Simulation summary

We ran r2SCAN on r2SCAN+rVV10 geometries on a slab model of the orthorhombic Pca21 ZrO$_{2}$ (111) surface (free-standing, 3 cation layers) (polar along c, each face carrying 4 H$_{2}$O per 46 Å² cell, with 1 H⁺ fewer on the positive face and 1 more on the negative face) (remark: not checked against measurements) and found that its surface energy per unit area (mean of both faces, relative to the crystal and free H2O at 0 K) is -0.33 J m⁻², its energy with respect to the bulk monoclinic (P21/c) phase and isolated H$_{2}$O at 0 K is -105.6 meV per cation, its bulk energy difference ΔE, parent phase minus monoclinic (P21/c) phase is 50.0 meV per cation and its E$_{ads}$(H$_{2}$O) per cell vs. the bare slab (negative = favourable) is -9.249 eV.

We ran r2SCAN on r2SCAN+rVV10 geometries on a free-standing (-101) film of 6 cation layers cut from monoclinic (P21/c) HfO2 (bare) (remark: not checked against measurements) and found that its surface energy per unit area (mean of both faces) is 1.58 J m⁻², its E$_{rel}$ (reference: bulk monoclinic P21/c) is 571.6 meV per cation and its absolute vacuum-level difference between the two surfaces is 0.00 eV.

We ran LDA on r2SCAN+rVV10 geometries on a free-standing (100) film of 8 cation layers cut from monoclinic (P21/c) Hf0.5Zr0.5O2 (Hf and Zr in alternate planes, bare) (remark: not checked against measurements) and found that its surface energy per unit area (mean of both faces) is 1.92 J m⁻², its E$_{rel}$ (reference: bulk monoclinic P21/c) is 410.6 meV per cation and its absolute vacuum-level difference between the two surfaces is 0.00 eV.

We ran rev-vdW-DF2 on a (101)-oriented surface of Al$_{3}$Zr (I4/mmm) (outer planes as cut: Al/Al/Al/Al at depths of 0.0/0.5/1.0/1.5 Å, number 1 by rising energy of 2 such terminations, which differ deeper down, axes: 4.0 × 4.0 × 17.3 Å) (remark: not checked against measurements) and found that its surface energy per unit area (at mid-range chemical potentials) is 1.70 J m⁻², its surface energy per unit area (Al-poor limit) is 1.91 J m⁻² and its surface energy per unit area (Al-rich limit) is 1.50 J m⁻².

We ran r2SCAN on r2SCAN+rVV10 geometries on brookite TiO$_{2}$(100) (Pbca, free-standing slab, 6 cation layers) (Miller indices referred to a 9.2 × 5.4 × 5.1 Å cell, clean surface) (remark: not checked against measurements) and found that its surface energy per unit area (mean of both faces) is 1.15 J m⁻² and its absolute vacuum-level difference between the two surfaces is 0.00 eV.

When a free-standing θ-Al$_{2}$O$_{3}$(001) slab (C2/m) with 6 cation layers (2×1 slab with HF adsorbed on both sides, 3 per 34 Å² on each, indexed to a 11.8 × 2.9 × 5.6 Å cell) is calculated with PBEsol on r2SCAN+rVV10 geometries (remark: not checked against measurements), the surface energy per unit area (mean of both faces, relative to the crystal and free HF at 0 K) is -1.02 J m⁻², the energy with respect to the bulk α phase (corundum, R-3c) and gas-phase HF at 0 K is -87.1 meV per cation, the energy of the crystal that it was cut from relative to the bulk α (corundum, R-3c) phase is 94.7 meV per cation and the total-energy change on adsorption per HF added to the pristine slab (negative if stabilizing) is -2.400 eV.

When a (110)-oriented surface of Rh$_{2}$Si (Pnma) (outer planes as cut: Si/Si/Rh/Rh at depths of 0.0/0.2/0.4/0.8 Å, axes: 5.5 × 3.9 × 7.4 Å) is calculated with RPBE//rev-vdW-DF2 (remark: not checked against measurements), the surface energy per unit area (at mid-range chemical potentials) is 1.81 J m⁻².

We ran r2SCAN+rVV10//rev-vdW-DF2 on a (001)-oriented surface of NiSi (Pnma) (outer planes as cut: Si/Si/Ni/Ni at depths of 0.0/0.9/1.5/2.2 Å, axes: 5.2 × 3.4 × 5.6 Å) (remark: not checked against measurements) and found that its surface energy per unit area (at mid-range chemical potentials) is 2.35 J m⁻².